First-principles data

Pb4BiSbBr2 [P-1] by SevenNet-l3i5 (machine-learned potential) -> transverse sound velocity vt of the polycrystalline aggregate 0.929 km s⁻¹, Debye temperature derived from elastic moduli 95.69 K
Sn3STe2 [Cm, monoclinic] by r2SCAN -> transverse sound velocity vt of the polycrystalline aggregate 1.762 km s⁻¹, Debye temperature derived from elastic moduli 186.2 K
TiBi2FeO6 [R3, rhombohedral] by PBEsol -> transverse sound velocity vt of the polycrystalline aggregate 1.840 km s⁻¹, Debye temperature derived from elastic moduli 267.6 K
Mn3Ag5 [P2/m, monoclinic] by PBEsol -> transverse sound velocity vt of the polycrystalline aggregate 1.970 km s⁻¹, Debye temperature derived from elastic moduli 263.1 K